Calculated properties

CuPt-ordered Ga2PAs, (11-20) surface plane, 8.0 Å thick film by r²SCAN (remark: doubtful: it includes the strain energy of another functional's geometry) -> surface formation energy 0.8 J/m²
tetragonal Ti2Sb in I4/mmm, (001) surface plane, 14.8 Å thick film by PET-OMat-S (machine-learned potential) -> surface formation energy 0.8 J/m²
cubic NbRu2Al in Fm-3m, (110) surface plane, 8.6 Å thick film by vdW-DF-cx (remark: doubtful: it includes the strain energy of another functional's geometry) -> surface formation energy 3.0 J/m²
W in Im-3m, (110) surface, 11.2 Å film by SCAN (remark: doubtful: it includes the strain energy of another functional's geometry) -> surface formation energy 3.6 J/m²; vs experiment: W (Im-3m): mean surface energy 2.9 J/m² (crystal-vapor)